According to r²SCAN, La₂Sb (100) (I4/mmm) (4.6 Å thick) has a density of states within about 0.2 eV of the Fermi level of 1.765 states/eV per atom.
At the MS-PBEl level, Nb₂CN (112̄0) (P6₃/mmc) (7.8 Å thick) shows a density of states within about 0.2 eV of the Fermi level of 0.522 states/eV per atom.
According to optB88-vdW, ScVSb (001) (Pnma) (12.6 Å thick) has a density of states within about 0.2 eV of the Fermi level of 0.862 states/eV per atom.
According to HSE, Y₂ZrZn₃ (101̄0) (P3̄m1) (12.6 Å thick) has a density of states within about 0.2 eV of the Fermi level of 0.676 states/eV per atom.